rev-vdW-DF2 gives splitting of SiH(CH$_3$)$_2$* into co-products SiHCH$_3$* and CH$_3$* on the (0001) face of ruthenium a Si-C distance in the transition state (breaking bond) of 2.31 Å, a magnitude of the transition state's imaginary frequency (rigid slab) of 187 cm-1, a net Bader charge on the adsorbate in the transition state of 0.23 e and a zero-point correction to the forward barrier of -0.02 eV.

rev-vdW-DF2 gives the decomposition of adsorbed cyclic CH(SiCl$_3$)CHCHCHCH to adsorbed cyclopentadienyl and adsorbed SiCl$_3$ on the silicon-terminated (011) surface of RhSi in the MnP structure (axes ordered b < a < c) a Si-C distance in the transition state (breaking bond) of 2.59 Å, a magnitude of the transition state's imaginary frequency (rigid slab) of 113 cm-1, a net Bader charge on the adsorbate in the transition state of -1.24 e and a zero-point correction to the forward barrier of -0.10 eV.

rev-vdW-DF2 gives cyclo[CH(SiI$_2$)CHCHCHCH](ad) → Cp(ad) + SiI$_2$(ad) on Ni$_2$Si(100) (δ phase, Ni-terminated, b < a < c) a Si-C distance in the transition state (breaking bond) of 2.61 Å, a magnitude of the transition state's imaginary frequency (rigid slab) of 168 cm-1, a net Bader charge on the adsorbate in the transition state of -0.15 e and a zero-point correction to the forward barrier of -0.05 eV.

rev-vdW-DF2 gives the formation of C5H5* and SiI$_3$* from cyclo[CH(SiI$_3$)CHCHCHCH]* on IrSi(011) with Si termination (lattice constants b < a < c) a Si-C distance in the transition state (breaking bond) of 2.57 Å, a magnitude of the transition state's imaginary frequency (rigid slab) of 60 cm-1, a net Bader charge on the adsorbate in the transition state of -0.91 e and a zero-point correction to the forward barrier of -0.08 eV.

rev-vdW-DF2 predicts that the reaction cyclo[CH(SiCl$_3$)CHCHCHCH]* → (Cp)* + SiCl$_3$* on Si-terminated CoSi$_2$(111) has a Si-C distance in the transition state (breaking bond) of 2.19 Å, a magnitude of the transition state's imaginary frequency (rigid slab) of 44 cm-1, a net Bader charge on the adsorbate in the transition state of -1.21 e and a zero-point correction to the forward barrier of -0.06 eV.

rev-vdW-DF2 gives the reaction cyclo[CH(Si)CHCHCHCH]* → (Cp)* + Si* on Co/Si-terminated CoSi(100) a Si-C distance in the transition state (breaking bond) of 2.46 Å, a magnitude of the transition state's imaginary frequency (rigid slab) of 54 cm-1, a net Bader charge on the adsorbate in the transition state of -0.39 e and a zero-point correction to the forward barrier of -0.03 eV.

rev-vdW-DF2 gives the decomposition of adsorbed cyclo[CH(SiI$_2$)CHCHCHCH] to surface-bound cyclopentadienyl and SiI$_2$ on the silicon-terminated (10$\bar{1}$1) face of hexagonal MoSi$_2$ (remark: the surface itself rearranges) a Si-C distance in the transition state (breaking bond) of 2.45 Å, a magnitude of the transition state's imaginary frequency (rigid slab) of 196 cm-1, a net Bader charge on the adsorbate in the transition state of -0.74 e and a zero-point correction to the forward barrier of -0.05 eV.

rev-vdW-DF2 gives the reaction cyclo[CH(SiH2)CHCHCHCH]* → (Cp)* + SiH2* on Ru/Si-terminated CsCl-type RuSi(110) a Si-C distance in the transition state (breaking bond) of 2.88 Å, a magnitude of the transition state's imaginary frequency (rigid slab) of 52 cm-1, a net Bader charge on the adsorbate in the transition state of 0.05 e and a zero-point correction to the forward barrier of -0.06 eV.

rev-vdW-DF2 predicts that the reaction cyclo[CH(SiI$_3$)CHCHCHCH]* → (Cp)* + SiI$_3$* on Si-terminated Mo$_3$Si(110) has a Si-C distance in the transition state (breaking bond) of 2.53 Å, a magnitude of the transition state's imaginary frequency (rigid slab) of 139 cm-1, a net Bader charge on the adsorbate in the transition state of -0.82 e and a zero-point correction to the forward barrier of -0.06 eV.

rev-vdW-DF2 predicts that the reaction cyclo[CH(SiH2)CHCHCHCH]* → (Cp)* + SiH2* on Si-terminated ZrSi2(021) (axes c < a < b) has a Si-C distance in the transition state (breaking bond) of 2.45 Å, a magnitude of the transition state's imaginary frequency (rigid slab) of 213 cm-1, a net Bader charge on the adsorbate in the transition state of -0.79 e and a zero-point correction to the forward barrier of -0.02 eV.

rev-vdW-DF2 predicts that splitting of SiF$_2$(CH$_3$)$_2$* into co-products SiF$_2$CH$_3$* and CH$_3$* on the (110) face of molybdenum (remark: DFT didn't follow the whole path) has a Si-C distance in the transition state (breaking bond) of 1.97 Å, a magnitude of the transition state's imaginary frequency (rigid slab) of 66 cm-1, a net Bader charge on the adsorbate in the transition state of -0.63 e and a zero-point correction to the forward barrier of -0.07 eV.

rev-vdW-DF2 predicts that the reaction cyclo[CH(Si)CHCHCHCH]* → (Cp)* + Si* on Si-terminated PtSi(011) (axes b < a < c) has a Si-C distance in the transition state (breaking bond) of 2.34 Å, a magnitude of the transition state's imaginary frequency (rigid slab) of 100 cm-1, a net Bader charge on the adsorbate in the transition state of 0.14 e and a zero-point correction to the forward barrier of -0.03 eV.

rev-vdW-DF2 gives the reaction cyclo[CH(Si)CHCHCHCH]* → (Cp)* + Si* on Si-terminated TiSi(210) (axes b < c < a) (remark: the saddle has no imaginary mode on a rigid slab; the saddle is mainly another motion than the bond's breaking) a Si-C distance in the transition state (breaking bond) of 2.08 Å, a net Bader charge on the adsorbate in the transition state of -0.40 e and a zero-point correction to the forward barrier of -0.03 eV.

rev-vdW-DF2 predicts that the surface reaction Si(CH$_3$)$_2$(OC(CH$_3$)(CHC(CH$_3$)(O)))(ads) → Si(CH$_3$)(OC(CH$_3$)(CHC(CH$_3$)(O)))(ads) + CH$_3$(ads) on Co(0001) has a Si-C distance in the transition state (breaking bond) of 2.25 Å, a magnitude of the transition state's imaginary frequency (rigid slab) of 117 cm-1, a net Bader charge on the adsorbate in the transition state of -0.60 e and a zero-point correction to the forward barrier of -0.06 eV.